Computed values

Within B2GP-PLYP-D3(BJ)//ωB97X-D3(BJ), the gas-phase dissociative ionization e⁻ + Si(iBu)F3 → Si(iBu)F2⁺ + F + 2 e⁻ (remark: not checked against measurements) is found to have a 0 K thermochemical limit for the reaction of 14.05 eV.
the gas-phase ion-pair formation e⁻ + ZnH(OtBu) → ZnH⁻ + OtBu⁺ (rearranged) + e⁻ was studied in r2SCAN-D4//ωB97X-D3(BJ) (remark: not checked against measurements), where its 0 K thermochemical limit for the reaction equals 8.84 eV.
Within B2GP-PLYP-D3(BJ)//ωB97X-D3(BJ), the gas-phase dissociative ionization e⁻ + Si2H5(NiPr2) → SiH3SiH2N(CH(CH3)2)CHCH3 + CH3⁺ + 2 e⁻ (parent molecule: (diisopropylamino)disilane) (remark: not checked against measurements) is found to have a 0 K thermochemical limit for the reaction of 13.06 eV.
the gas-phase DEA channel SiF$_{2}$(NCO) + e⁻ → SiF$_{2}$⁻ + NCO was studied in PBE0-D3(BJ)//ωB97X-D3(BJ) (remark: not checked against measurements), where its 0 K thermochemical limit for the reaction equals 2.68 eV.
Within PBE0-D3(BJ)//ωB97X-D3(BJ), the gas-phase dissociative ionization e⁻ + c-C5F10 → C5F9⁺ (SMILES F[C]1C(F)(F)C(F)(F)C(F)(F)C1(F)F) + F + 2 e⁻ (parent molecule: decafluorocyclopentane) is found to have a 0 K thermochemical limit for the reaction of 14.71 eV.
the Cl⁻ + SnCl$_{2}$(OCH$_{2}$CF$_{3}$)⁺ (rearranged) ion-pair channel of gas-phase SnCl$_{3}$(OCH$_{2}$CF$_{3}$) under electron impact was studied in r2SCAN-D4//ωB97X-D3(BJ) (remark: not checked against measurements), where its 0 K thermochemical limit for the reaction equals 8.10 eV.
dissociative ionization of gaseous TaF$_{5}$(AsH$_{3}$) by electron impact to give TaF$_{5}$ + AsH$_{3}$⁺ + 2 e⁻ was studied in ωB97M-V//ωB97X-D3(BJ) (remark: not checked against measurements), where its 0 K thermochemical limit for the reaction equals 10.16 eV.
the gas-phase dissociative electron attachment e⁻ + Mo(dmae) → Mo⁻ + dmae (dmae: 2-dimethylaminoethoxo) was studied in B2GP-PLYP-D3(BJ)//ωB97X-D3(BJ) (remark: not checked against measurements), where its 0 K thermochemical limit for the reaction equals 2.97 eV.
the RuH⁻ + O dissociation channel of electron attachment to an isolated Ru(O)H molecule was studied in CCSD(T)//ωB97X-D3(BJ) (remark: not checked against measurements; some of this molecule's thresholds have a large triples correction), where its 0 K thermochemical limit for the reaction equals 4.25 eV.
the electron-induced dipolar dissociation of gaseous SnH$_{2}$Br$_{2}$ into H⁻ and SnHBr$_{2}$⁺ was studied in B2GP-PLYP-D3(BJ)//ωB97X-D3(BJ) (remark: not checked against measurements), where its 0 K thermochemical limit for the reaction equals 10.31 eV.
Within CCSD(T)//ωB97X-D3(BJ), the gas-phase dissociative ionization e⁻ + SiH2(nBu) → SiH2 + nBu⁺ (rearranged) + 2 e⁻ (remark: not checked against measurements) is found to have a 0 K thermochemical limit for the reaction of 9.73 eV.
Within B2GP-PLYP-D3(BJ)//ωB97X-D3(BJ), the gas-phase dissociative electron attachment e⁻ + BCl2(StBu) → BCl(StBu) + Cl⁻ (remark: not checked against measurements) is found to have a 0 K thermochemical limit for the reaction of 1.37 eV.
the gas-phase ion-pair formation e⁻ + PtI4 → PtI3⁺ (rearranged) + I⁻ + e⁻ was studied in ωB97M-V//ωB97X-D3(BJ) (remark: not checked against measurements; a ground state's spin is unsure), where its 0 K thermochemical limit for the reaction equals 6.70 eV.
the gas-phase dissociative ionization e⁻ + Co(CO)(NO)(PF3) → Co(CO)(PF3) + NO⁺ + 2 e⁻ was studied in PBE0-D3(BJ)//ωB97X-D3(BJ) (remark: not checked against measurements; the double hybrid and the other functionals disagree), where its 0 K thermochemical limit for the reaction equals 11.58 eV.
dissociative electron attachment to gas-phase Al(CF3)Cl2 forming CF3⁻ and AlCl2 was studied in PBE0-D3(BJ)//ωB97X-D3(BJ) (remark: not checked against measurements), where its 0 K thermochemical limit for the reaction equals 1.54 eV.
Within PBE0-D3(BJ)//ωB97X-D3(BJ), the gas-phase dissociative ionization e⁻ + SnCl3(StBu) → SnCl3 + StBu⁺ (rearranged) + 2 e⁻ (remark: not checked against measurements) is found to have a 0 K thermochemical limit for the reaction of 9.08 eV.
the gas-phase dissociative ionization e⁻ + InMe2(NCO) → InMe(NCO)⁺ + CH3 + 2 e⁻ was studied in CCSD(T)//ωB97X-D3(BJ) (remark: not checked against measurements), where its 0 K thermochemical limit for the reaction equals 9.69 eV.
Within r2SCAN-D4//ωB97X-D3(BJ), the gas-phase dissociative electron attachment e⁻ + NiHBr → NiH⁻ + Br (remark: not checked against measurements; a ground state's spin is unsure) is found to have a 0 K thermochemical limit for the reaction of 2.57 eV.
Within ωB97M-V//ωB97X-D3(BJ), the gas-phase dissociative electron attachment e⁻ + SbCl2I → SbClI⁻ + Cl (remark: not checked against measurements; a ground state's spin is unsure) is found to have a 0 K thermochemical limit for the reaction of 1.27 eV.
Within PBE0-D3(BJ)//ωB97X-D3(BJ), the gas-phase dissociative electron attachment e⁻ + Ni(MeCp)H → NiH⁻ + MeCp (remark: not checked against measurements; a ground state's spin is unsure) is found to have a 0 K thermochemical limit for the reaction of 2.27 eV.
the gas-phase dissociative ionization e⁻ + SiMe(vinyl) → SiMe⁺ + C2H3 + 2 e⁻ was studied in CCSD(T)//ωB97X-D3(BJ) (remark: not checked against measurements), where its 0 K thermochemical limit for the reaction equals 10.64 eV.
the gas-phase ion-pair formation e⁻ + MeCp → C5H4⁻ (SMILES [C]1C=CC=C1) + CH3⁺ + e⁻ (parent molecule: methylcyclopentadienyl radical) was studied in PBE0-D3(BJ)//ωB97X-D3(BJ) (remark: not checked against measurements), where its 0 K thermochemical limit for the reaction equals 12.77 eV.
the gas-phase ion-pair formation e⁻ + BMe(PH3) → B(PH3)⁺ + CH3⁻ + e⁻ was studied in r2SCAN-D4//ωB97X-D3(BJ) (remark: not checked against measurements; a ground state's spin is unsure), where its 0 K thermochemical limit for the reaction equals 11.12 eV.
Within CCSD(T)//ωB97X-D3(BJ), the gas-phase dissociative ionization e⁻ + GaMe(iPr) → GaMe + iPr⁺ + 2 e⁻ (remark: not checked against measurements) is found to have a 0 K thermochemical limit for the reaction of 8.45 eV.
dissociative electron ionisation of an isolated SiHCl$_{2}$I molecule giving neutral SiHCl$_{2}$, I⁺ and 2 outgoing electrons was studied in ωB97M-V//ωB97X-D3(BJ) (remark: not checked against measurements), where its 0 K thermochemical limit for the reaction equals 13.44 eV.
Within PBE0-D3(BJ)//ωB97X-D3(BJ), the gas-phase dissociative ionization e⁻ + SnMe3Cl → SnMe3⁺ + Cl + 2 e⁻ (remark: not checked against measurements) is found to have a 0 K thermochemical limit for the reaction of 10.52 eV.
Within r2SCAN-D4//ωB97X-D3(BJ), the gas-phase dissociative ionization e⁻ + SiMe3(NEt2) → SiMe3⁺ + NEt2 + 2 e⁻ (remark: not checked against measurements) is found to have a 0 K thermochemical limit for the reaction of 9.95 eV.
the gas-phase ion-pair formation e⁻ + MnI(CO)2 → MnI(CO)⁻ + CO⁺ + e⁻ was studied in B2GP-PLYP-D3(BJ)//ωB97X-D3(BJ) (remark: not checked against measurements; spin-contaminated), where its 0 K thermochemical limit for the reaction equals 13.58 eV.
the gas-phase dissociative electron attachment e⁻ + CFBr2I → CBr2I + F⁻ was studied in CCSD(T)//ωB97X-D3(BJ) (remark: not checked against measurements), where its 0 K thermochemical limit for the reaction equals 0.98 eV.
the gas-phase dissociative ionization e⁻ + ScCl2 → ScCl + Cl⁺ + 2 e⁻ was studied in CCSD(T)//ωB97X-D3(BJ) (remark: not checked against measurements; a ground state's spin is unsure), where its 0 K thermochemical limit for the reaction equals 17.72 eV.
Within PBE0-D3(BJ)//ωB97X-D3(BJ), the gas-phase dissociative electron attachment e⁻ + Zr(NEtMe)2 → Zr(NEtMe) + NEtMe⁻ (remark: not checked against measurements; a ground state's spin is unsure) is found to have a 0 K thermochemical limit for the reaction of 3.39 eV.
the gas-phase dissociative electron attachment e⁻ + IrCp(PMe3) → IrCp⁻ + PMe3 was studied in PBE0-D3(BJ)//ωB97X-D3(BJ) (remark: not checked against measurements), where its 0 K thermochemical limit for the reaction equals 1.90 eV.